Calculated properties

When Ag6Zn7 (R-3m) is calculated with r2SCAN, the Fermi-level DOS projected onto Ag 4d orbitals (per eV per Ag atom) is 0.030 and the Fermi-level DOS projected onto Zn 3d orbitals (per eV per Zn atom) is 0.005. We ran HSE06 on K3LaCl6 (P21/c) and found that its computed lowest direct bandgap is 6.88 eV and its computed band gap with SOC is 6.80 eV. When K3PmHo2S6 (C2/m) is calculated with HSE06 (remark: 4f levels left out), the computed lowest direct bandgap is 3.60 eV. When C10H24AlN3 (P-1) is calculated with r2SCAN+rVV10, the cell volume per atom is 8 Å3/atom.